Calculated properties

crystal; space group; case; theory; remark; result
K₂TaBr₄I₂; I4/mmm, No. 139; -; DFT (r2SCAN); -; electronic density of states near the Fermi level (within about 0.4 eV) 0.692 states/eV per atom
IrRh₃; Pm3̄m, No. 221; (111) facet, 8.8 Å film; HSE12s; doubtful: it includes the strain energy of another functional's geometry; surface energy 2.41 J m-2
ordered GaTe₀.₂₅Se₀.₇₅; Pmn2₁, No. 31; V_Te× defect, 32-atom cell, from the pure elements; DFT-LDA; doubtful: it includes the strain energy of another functional's geometry; energy of formation 2.66 eV
CaMgAg₅; I4̄m2, No. 119; -; hybrid DFT (HSE06); -; computed VBM–CBM gap 0.00 eV
Cd₃O₂S; Cc, No. 9; -; evGW0@r²SCAN; doubtful: the k-mesh, or the interpolation on it, may be too coarse; "computed width of the largest electronic gap close to EF 0.317 eV; computed energy separation between the highest filled and lowest empty states 0.317 eV"
Y2Pt4Ge3Si; P-4m2; neutral H interstitial, 30-atom cell, from the pure elements; MACE-MPA-0 (machine-learned potential); doubtful; energy of formation 0.37 eV
Ti₂CoNi₃Al₁₀; Amm2, No. 38; -; rMS-RPBEl; -; electronic density of states near the Fermi level (within about 0.4 eV) 0.356 states/eV per atom
Ga₂BAs₂Sb; Imm2, No. 44; (100) facet, 3.9 Å film; HSEsol+SOC; -; VBM depth below vacuum 5.62 eV
TaVSi; P4/nmm, No. 129; -; DFT (r2SCAN); -; electronic density of states near the Fermi level (within about 0.2 eV) 0.501 states/eV per atom
LiCdPSe₄; I4̄, No. 82; Zn_Li defect, 1 in 5; r²SCAN+rVV10+SOC; doubtful: it includes the strain energy of another functional's geometry; substitution energy 2.23 eV
CaY₆Se₈; Fm3̄m, No. 225; V_Se× defect (6-fold site), 60-atom cell; hybrid DFT (HSE06); doubtful; electronic density of states near the Fermi level (within about 0.4 eV) 0.317 states/eV per atom
Ca₂PdNi₃As₄; P4̄m2, No. 115; -; HSEsol; -; electronic density of states near the Fermi level (within about 0.4 eV) 0.404 states/eV per atom
Sc₁₀In₃Te₃; P6̄2m, No. 189; V_Sc× defect (next to 3 In, 2 Sc and 3 Te), 32-atom cell, from the pure elements; DFT (PBEsol); -; energy of formation 1.45 eV
Ca₄GeTe₃S₂; P1, No. 1; -; TPSS; -; average volume per atom 28.4 Å³ per atom
CoO₈Cl₂; R3̄, No. 148; -; r²SCAN+rVV10; doubtful: differences from other cells or methods may come from unequal k-meshes, smearings or other settings; hole effective mass mh* harmonically averaged over directions 6.728 m_0
Sn₂Pb₃Se₅S; C2/m, No. 12; -; hybrid DFT (HSE06); doubtful: it includes the strain energy of another functional's geometry; E_f -0.43 eV/atom
ordered Sr₀.₅Ca₂.₅Mg₂; P4/mmm, No. 123; Hf_Ca defect (site 2 of 3), 1 in 20; DFT (r2SCAN); -; substitution energy 1.86 eV
La₃BiO; R3̄m, No. 166; -; DFT (r2SCAN); -; "unit cell dimension a 7.177 Å; lattice parameter c 8.770 Å"
Ti₃V₂C₅; C2/m, No. 12; Vac_C× defect (site 2 of 3), 30-atom cell, from the pure elements; rev-vdW-DF2; doubtful: it includes the strain energy of another functional's geometry; energy of formation 0.27 eV
Rh₂Co₃Ni; P3m1, No. 156; -; DFT (r2SCAN); -; magnetization M 1.25 Bohr magnetons per atom
PdIn; -; (001)-oriented film, about 10 Å thick; DFT (r2SCAN); -; electronic density of states near the Fermi level (within about 0.2 eV) 0.326 states/eV per atom
Na₂Li₂ZrS₄; C2/m, No. 12; -; DFT (r2SCAN); doubtful; electron effective mass m* 0.71 m_0
TiMnO4; P2/c; (001) surface, 7.3 Å film; HISS; not the ground state; computed VBM–CBM gap 2.75 eV
MgMnSn₄; Fmmm, No. 69; Mnᵢ× defect, 24-atom cell, from the pure elements; hybrid DFT (HSE06); doubtful: it includes the strain energy of another functional's geometry; energy of formation 0.79 eV